DFT results

Formula, Symmetry, Theory, Hill-averaged shear modulus GH [GPa], Aggregate Young's modulus Y (VRH) [GPa], Single-crystal elastic constant C11 [GPa], Single-crystal elastic constant C12 [GPa], Single-crystal elastic constant C13 [GPa], Single-crystal elastic constant C33 [GPa]
Fr4ZnP2, R-3m, PET-MAD-S 1.6 (machine-learned potential), 7.16, 18.79, 28.63, 14.07, 8.01, 32.26
In2Zr3, "R-3m, rhombohedral", PET-OMat-S (machine-learned potential), 21.01, 58.52, 143.8, 76.56, 56.59, 152.1